We ran PBEsol on monoclinic ThTi<sub>2</sub>O<sub>6</sub> [C2/c] (+0.5% uniaxial strain along [010]) and found that its hole effective mass (harmonic mean over directions) is 2.280 m0, its strain energy is 0.175 meV per atom and its stress along the uniaxial loading direction (positive for tension) is 0.859 GPa.
When trigonal Ti<sub>2</sub>NbMoS<sub>8</sub> [P3m1] is calculated with optB88-vdW, the DOS within ~0.4 eV of E<sub>F</sub> is 0.390 states/eV per atom.